Relaxed structures from a DFT study of the reaction C8H17S* + H2 → OctSH + H* at a full inhibitor layer of 1-octanethiol (bound by OctSH → C8H17S* + ½ H2; 5.9 per nm²) on bare Mo(110)

They can include metastable forms and reference structures, such as a clean host or a free molecule. Learned potentials proposed many of the starting structures, and made any amorphous part.

A slab (C64H137Mo88S8), relaxed in r2SCAN+rVV10 with the first 44 atoms held:
297
Lattice="12.9631 0 0 -6.1003 11.8623 0 0 0 35" pbc="T T F"
Mo 6.482 0 6
Mo 9.15 0.539 6
Mo 11.819 1.078 6
Mo 1.525 1.618 6
Mo 4.194 2.157 6
Mo 6.863 2.696 6
Mo 9.532 3.235 6
Mo -0.762 3.774 6
Mo 1.906 4.314 6
Mo 4.575 4.853 6
Mo 7.244 5.392 6
Mo -3.05 5.931 6
Mo -0.381 6.47 6
Mo 2.288 7.01 6
Mo 4.956 7.549 6
Mo 7.625 8.088 6
Mo -2.669 8.627 6
Mo 0 9.166 6
Mo 2.669 9.706 6
Mo 5.338 10.245 6
Mo -4.956 10.784 6
Mo -2.288 11.323 6
Mo 0 0 8.223
Mo 2.669 0.539 8.223
Mo 5.338 1.078 8.223
Mo 8.007 1.618 8.223
Mo 10.676 2.157 8.223
Mo 0.381 2.696 8.223
Mo 3.05 3.235 8.223
Mo 5.719 3.774 8.223
Mo 8.388 4.314 8.223
Mo -1.906 4.853 8.223
Mo 0.763 5.392 8.223
Mo 3.431 5.931 8.223
Mo 6.1 6.47 8.223
Mo 8.769 7.01 8.223
Mo -1.525 7.549 8.223
Mo 1.144 8.088 8.223
Mo 3.813 8.627 8.223
Mo 6.482 9.166 8.223
Mo -3.813 9.706 8.223
Mo -1.144 10.245 8.223
Mo 1.525 10.784 8.223
Mo 4.194 11.323 8.223
Mo 11.805 1.095 10.421
Mo 1.548 1.592 10.436
Mo 6.837 2.713 10.428
Mo 9.547 3.221 10.44
Mo 1.882 4.339 10.431
Mo 9.885 5.961 10.441
Mo -0.399 6.464 10.444
Mo 4.945 7.578 10.432
Mo 2.654 9.72 10.445
Mo 0.406 11.857 10.431
Mo 9.167 0.546 10.453
Mo 4.197 2.156 10.454
Mo -0.771 3.775 10.457
Mo 4.58 4.853 10.464
Mo 7.227 5.394 10.462
Mo 2.274 7.007 10.469
Mo 7.609 8.091 10.462
Mo -2.678 8.609 10.46
Mo 0.009 9.156 10.47
Mo 5.349 10.236 10.459
Mo -4.938 10.783 10.468
Mo -2.27 11.314 10.464
Mo 3.028 3.218 12.545
Mo 5.381 1.012 12.583
Mo 8.025 1.61 12.557
Mo 0.387 2.664 12.565
Mo 8.391 4.281 12.569
Mo -1.898 4.827 12.572
Mo 3.422 5.954 12.628
Mo 6.107 6.444 12.592
Mo 1.122 8.087 12.594
Mo -3.801 9.705 12.597
Mo -1.113 10.232 12.574
Mo 4.248 11.344 12.561
Mo -6.071 11.859 12.58
Mo 0.787 5.394 12.71
Mo 8.809 6.989 12.684
Mo -1.506 7.574 12.664
Mo 3.852 8.605 12.662
Mo 6.487 9.16 12.7
Mo 1.53 10.77 12.667
Mo 2.699 0.552 12.755
Mo 10.669 2.146 12.783
Mo 5.686 3.724 12.763
H 2.233 9.206 13.708
S 9.273 0.774 14.414
S 4.253 2.252 14.358
S -0.937 3.59 14.384
S 6.996 5.098 14.386
S -4.743 11.179 14.457
S 2.209 5.474 14.713
S -2.732 6.979 14.691
S 5.206 8.374 14.663
H 2.367 7.779 15.529
H -2.571 9.258 15.552
H 5.338 10.609 15.622
H 1.288 1.255 15.824
H 8.933 2.506 15.98
C 2.096 6.823 15.982
C -2.808 8.29 16
C 5.068 9.631 16.027
C 1.21 0.198 16.093
C 9.006 1.426 16.137
C 4.097 2.745 16.137
H 3.943 3.825 16.072
H -1.021 5.231 16.051
H 6.764 6.654 16.121
C -1.059 4.144 16.15
C 6.852 5.567 16.171
H 1.049 6.866 16.296
H 4.013 9.655 16.317
H 0.186 0.006 16.424
H 8.024 1.05 16.435
H -3.843 8.312 16.358
H 3.163 2.297 16.481
H 10.896 3.874 16.474
H 5.895 5.167 16.514
H 6.196 2.739 16.587
H 0.995 3.743 16.63
H 8.954 5.38 16.57
H 11.067 1.285 16.715
H -0.819 7.951 16.706
H 4.05 6.465 16.765
H 7.007 9.197 16.822
H -2.864 11.791 16.753
C 5.26 2.393 17.039
C 10.08 1.063 17.139
H 5.346 1.305 17.149
C 0.01 3.645 17.101
C 8.004 5.158 17.068
C 3.016 6.449 17.131
C -1.839 7.907 17.105
C -3.88 11.643 17.138
C 5.965 9.187 17.17
H -0.139 2.584 17.329
H 7.98 4.079 17.256
H -3.98 10.572 17.34
H 3.954 11.85 17.331
H 2.807 5.412 17.428
H -2.016 6.861 17.386
H 5.736 8.142 17.412
H 0.177 5.522 18.132
H 3.125 8.377 18.104
H -1.733 9.817 18.099
H 2.111 1.641 18.227
H 8 6.999 18.173
H 6.059 11.067 18.226
H 9.991 2.905 18.251
H 4.991 4.145 18.255
C 2.021 0.568 18.432
C 9.885 1.83 18.445
C 5.043 3.058 18.399
C -0.045 4.476 18.382
C 7.905 5.926 18.385
C 2.891 7.336 18.362
C -1.943 8.772 18.352
C 5.839 10.016 18.44
H 1.851 7.333 18.707
H -2.977 8.747 18.724
H 0.993 0.422 18.785
H 8.855 1.688 18.794
H 4.058 2.766 18.784
H -1.074 4.474 18.766
H 6.898 5.793 18.804
H 4.797 9.993 18.787
H 9.942 5.668 19.043
H 7.086 3.027 19.079
H 1.924 4.008 19.128
H 0.034 8.397 19.105
H 4.019 0.311 19.194
H 11.874 1.476 19.197
H 4.841 6.886 19.158
H 7.796 9.568 19.21
C 8.928 5.535 19.442
C 2.986 0.181 19.544
C 6.094 2.755 19.457
C 0.888 4.017 19.493
C 3.796 6.867 19.496
C -1.001 8.317 19.46
C 10.839 1.423 19.56
C 6.754 9.523 19.554
H 6.125 1.674 19.654
H 8.829 4.469 19.675
H 3.572 5.815 19.718
H -1.171 7.252 19.665
H 10.663 0.375 19.823
H 0.653 2.982 19.768
H 6.549 8.463 19.751
H -3.224 10.976 19.765
H 10.922 3.332 20.547
H 5.81 4.587 20.54
H 1.045 5.937 20.453
H 8.885 7.418 20.481
H -1 10.177 20.537
H 2.884 2.055 20.6
H 3.866 8.741 20.557
H 6.799 11.378 20.64
C 0.788 4.906 20.727
C 8.77 6.353 20.718
C -1.155 9.112 20.748
C 2.778 0.986 20.82
C 10.696 2.289 20.804
C 5.82 3.51 20.752
C 3.66 7.684 20.772
C 6.616 10.316 20.845
H 9.648 2.278 21.13
H 4.809 3.266 21.103
H -0.259 4.937 21.057
H 7.742 6.238 21.088
H 2.618 7.643 21.112
H -2.191 9.023 21.104
H 1.743 0.855 21.164
H 5.578 10.257 21.197
H 7.827 3.484 21.523
H -2.191 6.115 21.474
H 0.829 8.82 21.516
H 4.766 0.728 21.601
H -0.335 1.827 21.635
H 2.713 4.442 21.572
H 5.617 7.271 21.566
H -4.374 9.932 21.607
C 9.742 5.976 21.828
C 3.73 0.604 21.945
C 6.816 3.235 21.869
C 1.661 4.459 21.891
C 4.571 7.209 21.896
C -0.205 8.68 21.855
C 11.58 1.853 21.964
H -0.319 7.604 22.039
C 7.55 9.853 21.954
H 6.829 2.161 22.098
H 9.642 4.908 22.056
H 4.381 6.146 22.091
H 11.329 0.825 22.25
H 1.412 3.425 22.159
H 7.382 8.788 22.155
H -2.484 11.401 22.173
H 1.737 6.386 22.831
H -1.243 3.786 22.886
H 6.51 5.095 22.89
H -3.349 7.855 22.857
H 3.609 2.485 22.972
H 4.531 9.065 22.975
H -0.335 10.519 22.953
H -5.439 11.714 23.022
C 6.514 4.027 23.135
C 1.521 5.351 23.117
C -3.431 6.789 23.099
C 3.522 1.421 23.214
C 11.46 2.763 23.179
C 4.402 7.997 23.188
C -0.413 9.445 23.156
C 7.391 10.649 23.243
H 0.475 5.341 23.447
H 10.411 2.797 23.496
H 5.498 3.789 23.472
H 8.505 6.638 23.454
H 3.372 7.882 23.543
H -1.438 9.277 23.509
H 2.495 1.276 23.569
H 6.361 10.546 23.606
H -1.42 6.606 23.881
H 1.599 9.285 23.937
H 5.533 1.195 23.991
H 8.516 4.037 23.958
H 3.473 4.948 23.967
H 6.405 7.682 23.956
H -3.565 10.336 23.997
H 0.423 2.296 24.054
C -2.449 6.443 24.209
C 0.576 9.063 24.247
C 4.5 1.068 24.325
C -0.629 2.327 24.347
C 7.502 3.767 24.262
C 2.423 4.941 24.273
C 5.368 7.572 24.285
C -4.599 10.231 24.337
H 7.512 2.711 24.544
H -2.537 5.394 24.504
H 0.523 7.995 24.474
H 4.383 0.028 24.64
H 2.189 3.931 24.619
H 5.219 6.524 24.555
H 8.216 9.187 24.621
H 12.06 1.327 24.692
H 2.321 5.619 25.123
H -2.614 7.056 25.097
H 4.356 1.701 25.203
H -0.717 3.011 25.193
H 7.259 4.349 25.153
H 5.241 8.171 25.189
H 0.383 9.61 25.173
H -4.716 10.843 25.234
